First-principles data

## hexagonal AgCu3Ti2 (P-6m2)
SCAN results
density of states within about 0.4 eV of the Fermi level: 0.654 states/eV per atom

## tetragonal W2ZnSrO8 (I-4)
SevenNet-l3i5 (machine-learned potential) results
volume: 13.4 Å³ per atom